Compound; Symmetry; Method; Atomic volume [Å³ per atom]
In2AlP2N; #8; r2SCAN; 20.0